Calculated properties

crystal  symmetry  system  theory  remark  result
In-Ga-Zn oxide (amorphous, 2:1:3 metal atomic ratio)  -  O atom (neighbours Ga at 1.89 Å (which has 4 O), Zn at 2.07 Å (5 O), Zn at 2.09 Å (4 O), In at 2.20 Å (6 O)), defect-free quenched configuration #5, spectral broadening 1 eV, measured ZnO peak used as the energy calibration standard  LAK with a full core hole on r2SCAN geometries  not checked against measurements; a learned potential made the glass  peak cross-section of the O K-edge absorption (1st of 2 peaks) 1.15 Mb; peak cross-section of the O K-edge absorption (2nd of 2 peaks) 0.93 Mb
amorphous HfO2 between W(110) electrodes with 6.2 more O per nm²  -  Hf atom (bonded to 7 O at 2.04 to 2.50 Å; bonded to the added O; 3.2 Å into the amorphous HfO2 from the electrode's outer plane) at interstitial O (1.4 Å outside the electrode's outer plane) in a stack  PBEsol ΔSCF on r2SCAN geometries  atoms' shifts narrowly missed their lab check; one small model of the interface; the stack has a lower, rebuilt form; a final state screened by an electron from the metal, up to 1 eV under the poorly screened one; the oxide's binding energies are probably too high  difference of the Hf 4f binding energy from that of gaseous HfF4 (the solid's counted from the Fermi level, and the gas's from the vacuum level) -7.98 eV
Si(100)-(2×1), with one OH and one H on each dimer, and every OH on the same side of the row  -  reaction O-H* + O-SiH2(NEt2)* → (O)2SiH2* + HNEt2 (later ligand exchange; following O-H* + SiH2(NEt2)2 → O-SiH2(NEt2)* + HNEt2; the grafted Si is bonded to one O of the surface), 1.18 nm² cell  HSE06-D3(BJ)//r2SCAN+rVV10  not checked against measurements; may be largely strain  reaction energy (to the separated products) 0.28 eV; reaction energy (to the adsorbed products, before desorption) -0.12 eV; desorption energy of the gaseous product 0.40 eV
bare, unpassivated (1̄11) surface of the monoclinic polymorph of HfO₂  -  Si atom (bonded to 3 H and Si) of intact adsorbed Si2H6, θ = 0.76 nm⁻²  PBEsol ΔSCF on r2SCAN+rVV10 geometries  not checked against measurements; at best metastable, as a reacted form is lower  core-level Si 2p3/2 binding-energy shift (relative to Si bonded to 3 H and Si in gaseous Si2H6) -1.72 eV
hexagonal gallium nitride  -  (As_N–B_Ga) defect complex, charge +1, spin 1/2, about Cs symmetry, nucleus: B with 3 N at 1.57 Å and 1 As at 2.22 Å, part of the defect, 2.22 Å from the atom with the most spin  HSE06  in a test radical the isotropic part was over 25% off the all-electron value  isotropic ¹¹B hyperfine coupling a -18.1 MHz; axial ¹¹B hyperfine coupling b (A∥ = a + 2b) 5.35 MHz
α-quartz SiO2  P3221  F on O's site next to a vacancy of O, net spin 1 μB at charge 0 and 0 μB at charge -1, in a metastable form at charge 0  DD-r2SCAN  it has rearranged away from the named sites; such values missed their lab check  relaxation energy (charge 0, from the geometry of charge -1) 2.81 eV; relaxation energy (charge -1, from the geometry of charge 0) 3.54 eV
aqueous species Rh(C₃H₄N₂)(OH)(H₂O)₄²⁺  -  octahedral, singlet, ligand bound by 1 ring N, protonated at ring N; ligand, in any protonation state: pyrazole  B3LYP-D4/C-PCM with no outer waters  -  O-H bond length of the most positive H 0.975 Å; zero-point energy 498.3 kJ/mol; coordination number of Rh 6
rutile titanium dioxide  -  V_Ti, M_tot = 1 μ_B at q = -3, M_tot = 0 μ_B at q = -4  r2SCAN  one charge is never the lowest (negative U); one charge would lose its carrier to a band; depends on the cell's size; from an extrapolated curve; such values missed their lab check  relaxation energy (charge -3, from the geometry of charge -4) 0.89 eV; Huang Rhys factor (charge -3, from the geometry of charge -4) 25
dissociation of adsorbed AlH(CH₃)₂I into adsorbed AlH(CH₃)I and CH₃ on the (101) surface of θ-CuAl₂, Al/Cu-terminated  -  -  optB88-vdW//rev-vdW-DF2  this method puts whole depositions too far uphill; a bond is so stretched that an adsorbate may be little more than its pieces  reaction energy (each species adsorbed separately) 0.01 eV
parallel bilayer of WSi2N4 with its upper layer shifted 1/6 of the cell's long diagonal from AbBcBbA AbBcBbA stacking  -  at +4% biaxial strain, sites lettered from the bottom, anions in capitals, AbBcBbA BcCaCcB is at 1/3  r2SCAN+rVV10  not checked against measurements  energy relative to AbBcBbA BcCaCcB stacking 50.21 meV per unit cell; interlayer spacing between the facing atomic planes 3.294 Å; electrostatic potential step (vacuum above minus below) 36.9 mV
clean (100) facet of the cubic polymorph of TaN (distorted structure)  -  C atom (bonded to H and 2 C, and to Ta of the surface; C-C 1.39 to 1.52 Å, C-surface Ta 2.47 Å) of intact adsorbed Ru(EtCp)2, θ = 0.65 nm⁻²  PBEsol ΔSCF on r2SCAN+rVV10 geometries  its lab check passed, but had no case like this; the thin slab distorts; the surface is metastable, as it has a lower form; a lower magnetic state wasn't used; partly dissociated, with a bond stretched by over 18%; the slab is probably too thin, so it may be 0.4 eV off; a bond of the surface opens  core-level C 1s binding energy (from the Fermi level, calibrated to one measured line) 284.07 eV
an O vacancy near the interface of amorphous SiO2 on β-Ga2O3(-201)  -  0.4 Å into the amorphous SiO2 from interface 1, total charge +1, reaction: H in the O vacancy → the vacancy + H on a nearby anion  r2SCAN  one path at one site in one model; an end point may not be fully relaxed; the path dips below its start; more than one step, with one saddle converged; not checked against measurements  forward barrier 2.71 eV
HfSiO₄ (hafnium silicate)  I4₁/amd  (Al_Si–Al_Si) defect complex, charge 0, atom: Hf with 7 O at 2.04 to 2.19 Å, 3.2 Å from the defect  r2SCAN  -  Bader charge of Hf (ground state) 2.71 e; change in the Bader charge of Hf (from the perfect crystal) -0.03 e
Mo2C  Pbcn  Ta on Mo's site, rich limits set by the pure elements or spontaneous vacancies, ignoring other compounds  optB86b-vdW on r2SCAN geometries  not checked against measurements  solution energy (Mo-rich, Ta from bulk Ta) -0.78 eV; solution energy (C-rich, Ta from bulk Ta) -1.06 eV
the aqueous cleavage of the Ge-N bond of GeF3-NH2 (a cluster model of the oxidised surface of a nitride of Ge) by H3PO4  -  3 further explicit waters, etchant at 1 mol/L, associative path  r2SCAN-D4/SMD//B3LYP-D4  this method missed its lab check  Gibbs energy of the reactant complex relative to the separated reactants (25 °C) 23.3 kJ/mol; Gibbs energy of the first intermediate relative to the separated reactants (adduct, 25 °C) -60.3 kJ/mol; Gibbs energy of the second transition state relative to the separated reactants (Ge-O forms, 25 °C) -41.9 kJ/mol; Gibbs energy of the second intermediate relative to the separated reactants (adduct, 25 °C) -107.8 kJ/mol; Gibbs energy of the third transition state relative to the separated reactants (Ge-N breaks and 3 H transfers, 25 °C) -18.8 kJ/mol; Gibbs energy of the product complex relative to the separated reactants (25 °C) -90.4 kJ/mol
β-silicon nitride  -  (Ti_Si–Hᵢ) defect complex, M_tot = 1 μ_B at q = -2, M_tot = 0 μ_B at q = -3, metastable state at q = -2  HSE06  a lower electronic state was found; the pair isn't bound at some charges; such values missed their lab check  emission width at 0 K (hole capture at charge -3) 0.67 eV